{"formula": "Nb3VO6(SO4)4", "sg": "P-1", "xc": "r2SCAN+rVV10", "calculated bandgap energy [eV]": 2.8}
{"formula": "CdMgSr3As2Se2", "sg": "P63mc, #186", "xc": "DD-RSH-CAM with spin-orbit coupling", "calculated excess of the smallest direct bandgap over the fundamental bandgap at the DD-RSH-CAM level [eV]": 0.04}
{"formula": "BiMn3IO24Se7", "sg": "P1, #1", "xc": "HSE06 hybrid DFT", "calculated bandgap energy [eV]": 1.9}
{"formula": "Al5CsSb4Te2", "sg": "I-4m2, #119", "xc": "r2SCAN+rVV10", "volume per atom [Å3/atom]": 32}
{"formula": "Zn2Ge3O8", "sg": "P-3, #147", "xc": "r2SCAN meta-GGA", "compression modulus [GPa]": 205}
{"formula": "V2CuNa2O8", "sg": "P21, #4", "xc": "r2SCAN+U", "density ρ [g/cm³]": 3.00, "decomposition energy (negative if stable) [meV per atom]": 136}
{"formula": "Ba2Ge2BN", "sg": "Ama2, #40", "xc": "r2SCAN+rVV10", "formation energy [eV per atom]": -0.9}
{"formula": "MnCoAl2", "sg": "R-3m", "xc": "r2SCAN meta-GGA", "compression modulus [GPa]": 133}
{"formula": "CsC8", "sg": "P6/mmm", "case": "(0001) surface", "xc": "r2SCAN+rVV10", "work function φ [eV]": 2.1}
{"formula": "Hf12Ta2CdGa4C8Bi4", "sg": "P2/m, #10", "xc": "r2SCAN+rVV10", "density ρ [g/cm³]": 11.32, "energy of cohesion [eV per atom]": 6.62, "density of states at the Fermi energy [per eV per atom]": 0.27}
{"formula": "TmTa2Pt15Sn2", "sg": "P4/mmm", "xc": "r2SCAN meta-GGA", "rigidity modulus [GPa]": 76, "elastic modulus [GPa]": 205}
{"formula": "Sn2Pd6B", "sg": "Fm-3m, #225", "case": "(111) slab, slab: large", "xc": "BEEF-vdW, on RPBE's structures", "E_ads(H) from BEEF-vdW [eV]": -0.25, "E_ads(S) from BEEF-vdW [eV]": -0.89, "E_ads(H) − E_ads(S) (BEEF-vdW) [eV]": 0.64}
{"formula": "HfBaNaSbO6", "sg": "P42/nnm, #134", "xc": "HSE06 hybrid DFT", "magnetization M [μ_B/atom]": 0.0}
{"formula": "ZnAlSbTe", "sg": "Pmn21", "xc": "r2SCAN+rVV10", "rigidity modulus [GPa]": 28, "elastic modulus [GPa]": 72}
{"formula": "Cd2Ca6As2S5", "sg": "R-3m, #166", "xc": "DD-r2SCANH with spin-orbit coupling", "Eg^dir − Eg (DD-r2SCANH) [eV]": 0.68}
{"formula": "RuIr2Zn9", "sg": "P-3m1", "case": "(10-13) surface", "xc": "r2SCAN meta-GGA", "remark": "perhaps lowered by a distortion", "E_surf [J m-2]": 1.2}
{"formula": "ZnYCaSbO6", "sg": "Pc, #7", "xc": "r2SCAN+rVV10", "compression modulus [GPa]": 165}
{"formula": "Ga2Ti3B4", "sg": "P-3m1, #164", "case": "(0001) slab", "xc": "r2SCAN meta-GGA", "work function φ [eV]": 4.4}
{"formula": "NaLa23V7O48P", "sg": "Pm, #6", "xc": "HSE06 hybrid DFT", "remark": "the magnetic order is undecided", "maximum local magnetic moment [μ_B]": 1.44, "magnetic polarization J [T]": 0.13, "min(E_non-FM) − EFM [meV per magnetic atom]": 0.0}
{"formula": "defect chalcopyrite Al2CdSe4", "xc": "r2SCAN meta-GGA", "formation energy [eV per atom]": -1.0}
{"formula": "AcF3", "sg": "P63/mmc, #194", "xc": "HSE06 hybrid DFT", "calculated bandgap energy [eV]": 9.1}
{"formula": "Zr2CuSi2PSe", "sg": "P4/nmm", "xc": "r2SCAN+rVV10", "formation energy [eV per atom]": -1.0}
{"formula": "Sc10C5Sb4HF", "sg": "P3m1", "xc": "r2SCAN meta-GGA", "compression modulus [GPa]": 110}
{"formula": "Al10Ni5Fe4", "sg": "P4/m, #83", "case": "(100) slab", "xc": "r2SCAN meta-GGA", "E_surf [J m-2]": 2.0}